Computed values

LC-ωPBE-D3(BJ)/SMD//B3LYP-D4 gives the aqueous cleavage of the Ge-N bond of Ge(OH)3-NHGeH3 (a cluster model of germanium oxynitride) by H2O2 (keeping its O-O bond) (3 further explicit waters, etchant at 1 mol/L, associative path) (remark: this method missed its lab check) a G(INT3, adduct) − G(separated reactants) at 25 °C of 1.4 kJ mol⁻¹, a ΔG_TS4 relative to the sum of the isolated reactants (Ge-N scission, T = 25 °C) of 40.4 kJ mol⁻¹ and a G_rel of the product complex (25 °C, reference: infinitely separated reactants) of 3.5 kJ mol⁻¹.
LC-ωPBE-D3(BJ)/SMD//B3LYP-D4 gives the aqueous cleavage of the Si-N bond of SiF3-N(SiH3)2 (a cluster model of silicon nitride) by HF (2 further explicit waters, etchant at 1 mol/L, associative path) (remark: this method missed its lab check) a G(INT3, adduct) − G(separated reactants) at 25 °C of -24.8 kJ mol⁻¹ and a G_rel of the product complex (25 °C, reference: infinitely separated reactants) of -28.8 kJ mol⁻¹.
LC-ωPBE-D3(BJ)/SMD//B3LYP-D4 predicts that aqueous-phase scission of the hafnium–oxygen bond in Hf(OH)2F-OHf(OH)3 (a molecular model for HfO2) by H2O2 (whose oxygen–oxygen bond stays intact) (3 further explicit waters, etchant at 1 mol/L, a path on which the metal first binds the new group) (remark: this method missed its lab check; includes the metal's uptake of water; the metal may hold too few waters; forms with a further bridge, which can be much lower, were left out) has a relative Gibbs energy of IM3 (bond unbroken, new non-aqua ligand on the metal center, separated reactants = 0, 25 °C) of -125.5 kJ mol⁻¹, a ΔG_TS4 relative to the sum of the isolated reactants (Hf-O scission, T = 25 °C) of -62.3 kJ mol⁻¹ and a G_rel of the product complex (25 °C, reference: infinitely separated reactants) of -87.9 kJ mol⁻¹.
ωB97M-V/C-PCM//B3LYP-D4 gives the reaction in water of the H2PO4⁻ anion with the silicon nitride model compound Si(NH2)F2-NHSiH3 to break the Si–N bond (3 further explicit waters, etchant at 1 mol/L, associative path) (remark: this method missed its lab check) a G(INT3, adduct) − G(separated reactants) at 25 °C of 7.6 kJ mol⁻¹, a Gibbs free energy change at 25 °C from the separated reactants to transition state 4 (in which 2 H transfers occur) of -0.9 kJ mol⁻¹, a free energy of the adduct INT4 relative to the isolated reactants at 25 °C of -51.5 kJ mol⁻¹, a free-energy difference at 25 °C (fifth transition state, with Si–N cleavage, minus separated reactants) of -23.2 kJ mol⁻¹ and a G_rel of the product complex (25 °C, reference: infinitely separated reactants) of -52.0 kJ mol⁻¹.
ωB97M-V/SMD//B3LYP-D4 predicts that water attack on cluster-modeled SiGe (Si(OH)3-Ge(GeH3)3) with Si-Ge bond rupture in aqueous solution (3 further explicit waters, in pure water, associative path) (remark: this method missed its lab check) has a ΔG(INT3) vs. separated reactants (bond broken, new group on the center, 25 °C) of 33.3 kJ mol⁻¹, a Gibbs free energy of the fourth transition state (H transfer) relative to the separated reactants at 25 °C of 37.4 kJ mol⁻¹ and a G_rel of the product complex (25 °C, reference: infinitely separated reactants) of -79.4 kJ mol⁻¹.
r2SCAN-D4/SMD//B3LYP-D4 gives Si–O bond cleavage in the silicon oxynitride cluster model Si(NH2)2(OH)-OSiH3 by H2F3⁻ in aqueous solution (3 further explicit waters, etchant at 1 mol/L, associative path) (remark: this method missed its lab check) a G(INT3, adduct) − G(separated reactants) at 25 °C of -99.3 kJ mol⁻¹, a ΔG_TS4 relative to the sum of the isolated reactants (Si-O scission, T = 25 °C) of -11.2 kJ mol⁻¹ and a G_rel of the product complex (25 °C, reference: infinitely separated reactants) of -77.2 kJ mol⁻¹.
ωB97M-V/SMD//B3LYP-D4 gives the aqueous cleavage of the Si-N bond of SiCl(OH)2-NHSiH3 (a cluster model of nitride with leftover Cl) by F⁻ with NH4⁺ (3 further explicit waters, etchant at 1 mol/L, its parts already together, associative path) (remark: this method missed its lab check) a G(INT3, adduct) − G(separated reactants) at 25 °C of 11.5 kJ mol⁻¹, a ΔG_TS4 relative to the sum of the isolated reactants (Si-N scission, T = 25 °C) of 20.3 kJ mol⁻¹ and a G_rel of the product complex (25 °C, reference: infinitely separated reactants) of -13.5 kJ mol⁻¹.
ωB97M-V/SMD//B3LYP-D4 gives Ti–O bond rupture upon HF2⁻ attack on the Ti-silicate model compound Ti(OSiH3)2(OH)-OSiH3 in aqueous media (3 further explicit waters, etchant at 1 mol/L, a path on which the metal first binds the new group) (remark: this method missed its lab check; includes the metal's uptake of water; the metal may hold too few waters; forms with a further bridge, which can be much lower, were left out) a relative Gibbs energy of IM3 (bond unbroken, new non-aqua ligand on the metal center, separated reactants = 0, 25 °C) of -28.2 kJ mol⁻¹ and a G_rel of the product complex (25 °C, reference: infinitely separated reactants) of -31.3 kJ mol⁻¹.
ωB97M-V/C-PCM//B3LYP-D4 predicts that the aqueous cleavage of the Ga-O bond of Ga(OH)2(H2O)-OSi(OH)3 (a cluster model of a silicate of Ga) by H2O2 (keeping its O-O bond) (3 further explicit waters, etchant at 1 mol/L, a path on which the metal first binds the new group) (remark: this method missed its lab check; includes the metal's uptake of water; the metal may hold too few waters; forms with a further bridge, which can be much lower, were left out) has a relative Gibbs energy of IM3 (bond unbroken, new non-aqua ligand on the metal center, separated reactants = 0, 25 °C) of 9.5 kJ mol⁻¹, a ΔG_TS4 relative to the sum of the isolated reactants (Ga-O scission, T = 25 °C) of 32.6 kJ mol⁻¹ and a G_rel of the product complex (25 °C, reference: infinitely separated reactants) of 13.5 kJ mol⁻¹.
LC-ωPBE-D3(BJ)/SMD//B3LYP-D4 predicts that the H3O⁺-promoted hydrolysis of the Si–N bond of the Si3N4 model cluster Si(NH2)2(OH)-NHSiH3 in water (1 further explicit water, etchant at 1 mol/L, associative path) (remark: this method missed its lab check; with so few waters the separated reactants lie too high, so the etchant seems too reactive) has a G(INT3, adduct) − G(separated reactants) at 25 °C of -74.8 kJ mol⁻¹, a ΔG_TS4 relative to the sum of the isolated reactants (Si-N scission, T = 25 °C) of -52.6 kJ mol⁻¹ and a G_rel of the product complex (25 °C, reference: infinitely separated reactants) of -130.6 kJ mol⁻¹.
PBE0-D3(BJ)/SMD//B3LYP-D4 predicts that the rupture of the Si–N linkage of Si(NH2)3–NH2 (a molecular model of silicon nitride) on reaction with the F⁻ ion in water (3 further explicit waters, etchant at 1 mol/L, associative path) (remark: this method missed its lab check) has a G(INT3, adduct) − G(separated reactants) at 25 °C of 36.7 kJ mol⁻¹.
ωB97M-V/C-PCM//B3LYP-D4 predicts that the H3PO4-induced splitting of the Si–N bond in a water-solvated silicon nitride cluster (SiF3-NHSiH3) (1 further explicit water, etchant at 1 mol/L, associative path) (remark: this method missed its lab check) has a G(INT3, adduct) − G(separated reactants) at 25 °C of -26.1 kJ mol⁻¹, a TS4 free energy relative to the separate reactants at 25 °C (Si-N breaks, 2 H transfers) of 19.0 kJ mol⁻¹ and a G_rel of the product complex (25 °C, reference: infinitely separated reactants) of -52.9 kJ mol⁻¹.